{"formula": "IrCo4Ag3", "sg": "P3m1, trigonal", "xc": "DFT-PBEsol", "enthalpy of formation [eV/atom]": 0.20}
{"formula": "Ca4PdO6", "sg": "R-3c", "xc": "DFT-HSE06", "theoretical widest band gap in the vicinity of the Fermi level [eV]": 3.574, "theoretical energy separation between the highest filled and lowest empty states [eV]": 3.574}
{"formula": "Mg2ZnCdS4", "sg": "Cm, monoclinic", "xc": "TASK", "remark": "doubtful: the differences between the cells may be largely numerical noise or rounding", "CBM effective mass [mₑ]": 0.30}
{"formula": "orthorhombic CuGeO3", "sg": "Pmma", "case": "Pb substituting for Ge, 1 in 8", "xc": "rVV10", "remark": "not the ground state", "energy of substitution [eV]": 3.06}
{"formula": "Zr6MoAg(100)", "sg": "C2/m, monoclinic", "case": "7.0 Å film", "xc": "BEEF-vdW", "theoretical VBM–CBM gap [eV]": 0.00}
{"formula": "KN2O2SF5", "sg": "P21/m, monoclinic", "xc": "r2SCAN+D3(BJ)", "remark": "doubtful", "cell parameter along the c axis [Å]": 10.57}
{"formula": "rhombohedral double perovskite Ba2BiTaO6", "case": "vanadium atom occupying a Bi lattice site, 1 in 4", "xc": "DFT-r2SCAN", "cell length a [Å]": 5.998, "cell parameter along the c axis [Å]": 14.60, "doped-site bond distance d_avg, averaged over the 6 nearest neighbours [Å]": 2.148, "volume change per atom [%]": -3.908}
{"formula": "rhombohedral perovskite LaGaO3", "case": "H_O center, 1 in 18", "xc": "DFT-HSE06", "theoretical energy separation between the highest filled and lowest empty states [eV]": 0.000}
{"formula": "RuNiCu2Al4", "sg": "Amm2, orthorhombic", "case": "Si_Al center (site 1 of 2), 1 in 16", "xc": "BEEF-vdW", "density of states N(E) averaged over approximately EF ± 0.4 eV [states/eV per atom]": 0.326}
{"formula": "Sr2NF", "case": "thin film exposing the (001) face, about 13 Å thick", "xc": "DFT-r2SCAN", "E_vac − E_VBM [eV]": 2.49}
{"formula": "beta-Ti3Au", "case": "Mo_Ti center, 1 in 24", "xc": "r2SCAN+SOC", "density of states N(E) averaged over approximately EF ± 0.4 eV [states/eV per atom]": 0.934}
{"formula": "MnTa2F12", "sg": "P-1, triclinic", "case": "two-dimensional crystal, 1 layer", "xc": "rVV10", "magnetic moment [μ_B/atom]": 0.33}
{"formula": "BaCa2RuFe2O9", "sg": "P3m1, trigonal", "xc": "r2SCAN+rVV10", "remark": "doubtful: the cell and its end members may not have kept one structure", "excess enthalpy over a mechanical mixture of P-3m1 Ba3RuFe2O9 and P-3m1 Ca3RuFe2O9 [meV atom⁻¹]": 14.22}
{"formula": "CePtIn", "sg": "P-62m, hexagonal", "xc": "MACE-MPA-0 (machine-learned potential)", "atomic volume [Å3/atom]": 23.0}
{"formula": "W2FeB2", "sg": "P4/mbm", "case": "Ni substituting for Fe, 1 in 6", "xc": "MS-PBEl", "density of states N(E) averaged over approximately EF ± 0.4 eV [states/eV per atom]": 0.409, "spin polarisation near the Fermi level [%]": -10.54, "total magnetic moment per cell [Bohr magnetons]": 9.554, "maximum atom-resolved spin moment [Bohr magnetons]": 1.782}
{"formula": "Cd3Hg2SeTe4", "sg": "R3m", "case": "neutral Cd vacancy (next to 1 Se and 3 Te), 40-atom cell, from the pure elements", "xc": "DFT-PBEsol", "energy of formation [eV]": 2.23}
{"formula": "Sc4AsTe3", "sg": "Cmmm, orthorhombic", "case": "Sb_As center, 1 in 4", "xc": "DFT-PBEsol", "energy of substitution [eV]": 1.01}
{"formula": "Au4GeBi2", "sg": "P21/m", "case": "(010) surface, 9.2 Å film", "xc": "WC", "remark": "doubtful: it includes the strain energy of another functional's geometry", "surface energy per unit area [J/m^2]": 0.86}
{"formula": "Cu", "sg": "C2/m, monoclinic", "case": "Pt_Cu center (site 1 of 2), 1 in 27", "xc": "DFT-PBEsol", "density of states N(E) averaged over approximately EF ± 0.4 eV [states/eV per atom]": 0.287}
{"formula": "YCo2SiP", "sg": "I4mm, tetragonal", "case": "Fe_Co center, 1 in 10", "xc": "DFT-PBEsol", "density of states N(E) averaged over approximately EF ± 0.4 eV [states/eV per atom]": 0.666, "spin polarisation near the Fermi level [%]": 5.27, "total magnetic moment per cell [Bohr magnetons]": 1.179, "maximum atom-resolved spin moment [Bohr magnetons]": 0.202}
{"formula": "Ti2WAl", "sg": "Fm-3m, cubic", "xc": "r2SCAN+SOC", "remark": "doubtful: the average over energy may be far from the value at the Fermi level itself, and can even change the other way", "density of states N(E) averaged over approximately EF ± 0.4 eV [states/eV per atom]": 0.602}
{"formula": "Ca2Zn3(100)", "sg": "Immm, orthorhombic", "case": "8.8 Å film", "xc": "DFT-HSE06", "theoretical VBM–CBM gap [eV]": 0.00}
{"formula": "CaTi2N3", "sg": "Immm", "xc": "DFT-r2SCAN", "enthalpy of formation [eV/atom]": -1.75}
{"formula": "CaMgLa2", "sg": "P4/mmm, tetragonal", "xc": "DFT-r2SCAN", "density of states N(E) averaged over approximately EF ± 0.2 eV [states/eV per atom]": 0.925, "average Fermi velocity [10⁵ m/s]": 2.661}
{"formula": "Sr2GaSiN", "sg": "P21/m, monoclinic", "xc": "SOGGA11", "elastic Debye temperature θD [K]": 315.6}
{"formula": "Sn2Pt3S2Se8", "sg": "P3m1", "case": "Br substituting for S (next to 3 Pt), 1 in 6", "xc": "rVV10", "energy of substitution [eV]": 0.30}
{"formula": "D019 WIr3", "sg": "P63/mmc", "case": "Ti substituting for Ir, 1 in 18", "xc": "DFT-HSE06", "density of states N(E) averaged over approximately EF ± 0.4 eV [states/eV per atom]": 0.461}
{"formula": "Sc2Pd2Sn(0001)", "sg": "R-3m, rhombohedral", "case": "9.8 Å film", "xc": "DFT (LDA)", "remark": "doubtful: it includes the strain energy of another functional's geometry", "surface energy per unit area [J/m^2]": 1.52}
{"formula": "Mg2Cd5ZnS8", "sg": "Cm, monoclinic", "case": "Mg_i^0 center, 32-atom cell", "xc": "BLYP", "remark": "doubtful", "theoretical widest band gap in the vicinity of the Fermi level [eV]": 0.732}
{"formula": "V3TaNb2C6", "sg": "P-1", "case": "W substituting for Nb, 1 in 4", "xc": "DFT-PBEsol", "energy of substitution [eV]": 1.30}
{"formula": "ZrAuCu(11-20)", "sg": "P-6m2, hexagonal", "case": "13.4 Å film", "xc": "DFT-HSE06", "density of states N(E) averaged over approximately EF ± 0.2 eV [states/eV per atom]": 0.616}
{"formula": "La2TaNbO8", "sg": "C2", "case": "N substituting for O (site 1 of 4), 1 in 16", "xc": "SCAN", "theoretical widest band gap in the vicinity of the Fermi level [eV]": 2.456, "theoretical energy separation between the highest filled and lowest empty states [eV]": 1.263}